According to r2SCAN+rVV10, HgBeTe2 [Pmc21] has a V/N of 27.9 Å³/atom.